DFT results

Formula	Symmetry	Case	Method	Surface energy per unit area [J/m2]
FeRh5Ga4	P4/mmm	(101) surface, 11.7 Å film	PET-OMat-S (machine-learned potential)	1.95